- V2Si2O7 [#2]: r2SCAN+U rigidity modulus 80 GPa, E-modulus 209 GPa
- Pt4V2O9 [#15]: Boltzmann equation in r2SCAN+U (remark: without scattering by spins) r2SCAN+U Boltzmann-transport phonon thermal conductivity anisotropy factor (highest/lowest direction) at T = 300 K 1.66, κ_lat along the lowest-conductivity axis (T = 300 K, BTE, r²SCAN+U) 4.39 W/m·K, orientation-averaged phonon thermal conductivity at T = 300 K from r²SCAN+U Boltzmann transport calculations 5.69 W/m·K, mean phonon thermal conductivity κph at 300 K and 20 nm grain size calculated using r2SCAN with a Hubbard U correction 2.18 W/m·K
- LiCrBr4 [#13], temperature: 300: r2SCAN+rVV10 fractional four-phonon contribution to the inverse lifetime of heat-carrying phonons at 300 K from Boltzmann transport theory at the r2SCAN level 8.9 %, phonon mean-free-path at a normalised accumulated thermal conductivity of 0.5 at 300 K (Peierls–Boltzmann equation, r²SCAN) 22.4 nm
- AgGaSe2 [#122], temperature: 300: Boltzmann equation in PET-MAD, on a structure that the potential relaxed and DFT didn't average κL at 300 K (MLIP, BTE) 0.91 W/m·K, κph at 300 K along the most thermally conductive direction, from the BTE using a machine learning potential (MLP) 0.97 W/m·K, lowest directional lattice thermal conductivity at 300 K from the Boltzmann transport equation with a machine-learning interatomic potential 0.79 W/m·K, highest-to-lowest directional ratio of lattice thermal conductivity κl at 300 K obtained by solving the BTE with a machine learning potential (MLP) 1.22, κL,avg (300 K, isotopically pure, BTE, MLIP) 0.92 W/m·K, avg. phonon linewidth/frequency (300 K, BTE, ML potential) 4.38 %; vs lab value: thermal conductivity 1 W/(m K) (chalcopyrite)
- rhombohedral Al4C3 [R-3m]: HSEsol E_form -0.18 eV per atom; vs lab value: formation enthalpy -215.8 kJ/mol (298 K)
- CaIr2O6 [P-31m], (2-1-12) surface: r²SCAN E_surf 1.08 J m⁻²
- MnNi3Ge2 [#11]: r²SCAN magnetic moment 0.00 μB/atom
- Ac3SnSe2 [C2/c], (131) surface: r2SCAN+rVV10 WF 2.80 eV
- Sc3GeN2 [#11], NSP calculation: r²SCAN E_form -1.53 eV per atom
- LaNiSb [P63/mmc]: r²SCAN incompressibility 88 GPa
- CuInSnS4 [Imma]: r2SCAN+rVV10 κ_lat along the a axis at 300 K from the phonon Boltzmann equation in r2SCAN 5.43 W/m·K, b-axis κl at T = 300 K obtained by solving the BTE with the r²SCAN functional 4.28 W/m·K, lattice thermal conductivity along [001] at 300 K obtained by solving the BTE with r2SCAN force constants 5.17 W/m·K, phonon mean-free-path at a normalised accumulated thermal conductivity of 0.5 at 300 K (Peierls–Boltzmann equation, r²SCAN) 97.7 nm, r2SCAN-BTE orientationally averaged lattice thermal conductivity at 300 K in the isotopically pure limit 4.99 W/m·K, r2SCAN+rVV10 four-phonon scattering fraction for heat-carrying modes at 300 K 10.7 %
- orthorhombic perovskite CaTiO3, (0 0 1) surface plane: r2SCAN+rVV10 ionisation energy 6.45 eV
- Gd2NiAs2 [#194]: GGA-PBEsol (remark: the magnetic order is undecided) magnetic moment 2.82 μB/atom
- Nb8Fe [#69], (1 1 3) surface plane: r2SCAN+rVV10 E_surf 2.77 J m⁻²
- Bi2MgMnO6 [#15]: r2SCAN+U wavenumber of the lowest optical phonon at the Γ point 64 cm^-1
- Sb2Te2S [#166]: r2SCAN+D4 incompressibility 29 GPa
- Pr2BiN [#129]: r²SCAN (remark: 4f moments left out) magnetic moment 0.00 μB/atom
- Hg2W3O8 [P63mc]: r2SCAN+U incompressibility 159 GPa
- TlBiP2Se6 [#14]: r2SCAN+rVV10 cell volume per atom 26.7 Å³ per atom
- Al2TeSe [P-6m2]: G0W0 with spin-orbit coupling calculated band-gap energy 1.99 eV
- rocksalt TiO: r²SCAN current spin polarisation (positive for majority spin) 0.00 %, smallest unscreened plasma frequency for any polarisation direction 5.64 eV, maximum directional plasma frequency ωp,max 5.64 eV, ρ × λ 7.6 10⁻¹⁶ Ω m², ρ0λ along the optimal transport axis 7.6 10⁻¹⁶ Ω m², highest ρλ among the transport axes 7.6 10⁻¹⁶ Ω m²
- K2SrP4O12 [I-4]: r²SCAN magnetic moment 0.00 μB/atom
- K2NaMoF6 [#225]: r2SCAN+U rigidity modulus 25 GPa, E-modulus 64 GPa
- Zr2CAs [#194]: r2SCAN, intrinsic part, bands filled at 300 K SHC for spin along the spin-current direction (r2SCAN) 5 ħ/e S/cm, r2SCAN SHC -95 ħ/e S/cm